Simulation summary

Crystal & Space group & Case & Method & Result \\
\hline
C$_{14}$H$_{13}$ClN$_2$PdS & P$\bar{1}$ & - & r2SCAN+rVV10 & hole mass (at 10° from [1−10]) 3.4 m_e; hole mass (at 2° from [110]) 14 m_e; hole mass (at 3° from the normal to the ab plane) 35 m_e \\
Li$_3$Zn$_2$SbO$_6$ & C2/m & Mössbauer hyperfine parameters of 121Sb & r²SCAN & isomer shift against InSb (Sb) 7.71 mm/s; quadrupole coupling (Sb) 0.75 mm/s; field gradient Vzz (Sb) -1.71 ×10²¹ V/m²; field gradient's asymmetry (Sb) 0.79 \\